[r2SCAN+rVV10 with HSE06 band edges] tetragonal cadmium tin phosphide (110)/trigonal silica(01-11) heterojunction: valence band lineup (CdSnP2 measured from SiO2) = 3.61 eV, conduction band lineup (CdSnP2 measured from SiO2) = -3.06 eV
[r2SCAN+rVV10 with HSE06 band edges] Immm LiC(101) on Cc Cu2GeS3(010), fit 2: valence band lineup (LiC measured from Cu2GeS3) = -2.93 eV, conduction band lineup (LiC measured from Cu2GeS3) = 0.480 eV